Crystal, Space group, System, Functional, Remark, Result
MgCdZn2S4, I-42m, -, r2SCAN, -, atomic volume 21.7 Å³ per atom
Ru2Mo2Si3Ge, P4mm, -, PET-OMat-S (machine-learned potential), -, incompressibility 209 GPa
Ti5ZnGa2, I4/mmm, -, SevenNet-0 (machine-learned potential), -, minimum optical phonon frequency ω_min at the Γ point (imaginary modes negative) 107.1 cm^-1
In3AlP2Sb2, Cm, -, PBEsol, -, atomic volume 28.0 Å³ per atom
HfMnAg, I4mm, -, MS-PBEl, -, atomic volume 17.6 Å³ per atom
LaNiCuSi2, P4/nmm, "(001) biaxial strain, ε = +1.5%", LDA, -, mean density of states in a window of roughly ±0.2 eV centred on EF 0.420 states/eV per atom
Si2CO6, C222, -, LDA, doubtful: it includes the strain energy of another functional's geometry, heat of formation -2.35 eV per atom
CrTi3C2N2, P-6m2, -, MACE-MPA-0 (machine-learned potential), without LO-TO splitting, maximum zone-center phonon frequency (no LO-TO splitting) 605 cm^-1
AgGe2P3, Imm2, -, HSE06, without LO-TO splitting, maximum zone-center phonon frequency (no LO-TO splitting) 418 cm^-1
KMnAs, P4/nmm, at a pressure of 4.5 GPa, PBEsol, -, atomic volume 19.1 Å³ per atom
RhPdNi2Sn2, P4mm, -, PET-OMat-S (machine-learned potential), without LO-TO splitting, maximum zone-center phonon frequency (no LO-TO splitting) 238 cm^-1
SrCaNI, R3m, -, r2SCAN, -, heat of formation -1.40 eV per atom
Ag2Nb2SeS5, Cm, -, WC, doubtful: it includes the strain energy of another functional's geometry, heat of formation -0.76 eV per atom
Ba2Hg2AsSbF2, P4mm, -, LDA, -, calculated band gap 0.00 eV
A15 V3Pb, -, -, r2SCAN, -, minimum optical phonon frequency ω_min at the Γ point (imaginary modes negative) 66.70 cm^-1
L12 TiCo3, Pm-3m, "(110) biaxial strain, ε = +1.5%", MVS, doubtful, magnetic moment per atom 0.70 μB per atom
Au6Si, P4/mmm, -, BEEF-vdW, -, heat of formation 0.02 eV per atom
sodium lanthanum titanate (NaLaTi2O6), P4/mmm, at a pressure of 7.5 GPa, PBEsol, -, calculated band gap 2.05 eV
AuNi2InSn4, P-3m1, -0.5% biaxial strain in the (11-20) plane, PET-MAD-S 1.6 (machine-learned potential), -, atomic volume 20.5 Å³ per atom
Sc2PdSi2, C2/m, "ε_[001] = -1.2%, uniaxial", HSE06, "doubtful: the average over energy may be far from the value at the Fermi level itself, and can even change the other way", mean density of states in a window of roughly ±0.2 eV centred on EF 0.521 states/eV per atom
YCrO3, Pnma, -0.8% uniaxial strain along [100], PET-OMat-S (machine-learned potential), not the ground state, atomic volume 11.3 Å³ per atom
FeCo3Au3, R3m, -, MACE-MPA-0 (machine-learned potential), -, polycrystalline shear modulus in the Voigt-Reuss-Hill approximation 49.87 GPa; Young's modulus E in the Hill approximation 134.9 GPa; elastic constant C11 230.3 GPa; elastic constant C12 135.2 GPa; elastic constant C13 101.4 GPa; elastic constant C33 235.6 GPa
BeHg3S2Te2, R3m, in the BeCd3S2Te2 lattice, MACE-MPA-0 (machine-learned potential), -, incompressibility 49 GPa
Mn2AlZn, P4/mmm, -, r2SCAN, -, atomic volume 13.6 Å³ per atom